Simulation summary

Compound; Space group; Theory; Result
Ir₃Y₂Ge₅; Cmc2₁, No. 36; r2SCAN; "average volume of yttrium atoms by Bader partitioning 14.2 Å3; average volume of iridium atoms by Bader partitioning 22.2 Å3; average volume of germanium atoms by Bader partitioning 16.3 Å3"
TlGeIrO₆; P3̄1c, No. 163; HSE06; calculated band gap Eg 0.26 eV
Al₃WTi₆; P2₁/m, No. 11; r2SCAN; "density of states at the Fermi level with spin-orbit coupling 0.63 per eV per atom; cohesive energy with SOC 4.92 eV per atom"
Cs8Sb2Se; Immm; r2SCAN with spin–orbit coupling; "valence-band spin splitting 0.00 meV; valence-band spin-splitting constant 0.00 eV Å; conduction-electron spin splitting 0.00 meV; spin-splitting parameter α of the conduction band 0.00 eV Å"
ZnRu₃Ti₄; Pmmm, No. 47; r2SCAN; absorptive part ε2 of the interband dielectric function averaged from 800 to 2500 nm 27
PuNa₂KO₅; Immm, No. 71; r2SCAN+U; net magnetic moment μ 0.00 μB per atom
Al₄FeLu₂Ge₂; I4/mmm, No. 139; r2SCAN; "per-atom electron population of the occupied Lu(5d) states 2.4; centre of gravity of the occupied Lu 5d states with respect to the Fermi energy -2.84 eV; per-atom electron population of the occupied Lu(4f) states 14; centre of gravity of the occupied Lu 4f states with respect to the Fermi energy -5.04 eV; per-atom electron population of the occupied Fe(3d) states 7.2; centre of gravity of the occupied Fe 3d states with respect to the Fermi energy -1.71 eV"
Cr₇Ta₆; R3̄m, No. 166; r2SCAN; "C_abs/V of a small sphere in water (400–700 nm) 8.6 μm²/μm³; C_abs/V of a small sphere in water (700–1350 nm) 3.1 μm²/μm³"
Al₉Fe₂; P2₁/c, No. 14; r2SCAN; "ρλ along the worst axis 48.6 ×10⁻¹⁶ Ω m²; transport spin polarization 58 %"
Pt₄GdLi; F4̄3m, No. 216; r2SCAN; cell volume per atom 17.8 Å³ per atom
TaPuO₆; C2/m, No. 12; r2SCAN; cell volume per atom 14.6 Å³ per atom
BiTi₂Hf; P4/mmm, No. 123; r2SCAN; "CIELAB lightness 78; color coordinate a* 0.00; color parameter b* 4; C*ab 4"
calcium cyanamide (CaCN₂); P2₁/c, No. 14; r2SCAN; effective mass of electrons 1.70 m0
Au₄AgV; Pmmm, No. 47; r2SCAN; bulk modulus B 135 GPa
Al₄Ni₂ScLa; Amm2, No. 38; r2SCAN; "avg. Bader charge (La) 1.24 e; avg. Bader charge (Sc) 1.51 e; avg. Bader charge (Ni) -2.99 e; avg. Bader charge (Al) 0.81 e"
BaSnAs2; I-42d; r2SCAN+rVV10 shifted to the HSE06 gap; "calculated optical absorption onset relative to Eg 0.29 eV; threshold energy for direct absorption of 10 per micrometer 2.12 eV; optical absorption coefficient for vertical transitions at a wavelength of 589 nm 9.7 per μm; ideal solar cell efficiency η (thickness L = 0.5 μm, direct absorption) 22.9 %"